Calculated properties

We ran PBEsol on scheelite-type CaZnF₄ and found that its formation energy is -3.12 eV/atom.